DFT results

interstitial O₂ in low-density a-InGaZnO₄ (5.53 g/cm³), void-adjacent site where it sits as triplet O₂ in charge state 0, neither O bonded to a metal by r²SCAN (remark: a learned potential made the glass; not checked against measurements, and a related check on crystals missed; one site in one model; includes a lasting rearrangement of the glass) => (0/-) acceptor level below the conduction band 0.28 eV, (-/2-) double acceptor level below the conduction band 0.58 eV